compound	system	method	remark	relative enthalpy at 298 K (vs. separated reactants) [kJ/mol]
the product complex of the gas-phase protolysis MoO2(acac)2 + HI → MoO2(acac)I + Hacac	singlet; Hacac: acetylacetone (enol), acac: acetylacetonate	PW6B95-D3(BJ)//ωB97X-D3(BJ)	not checked against measurements	-48.0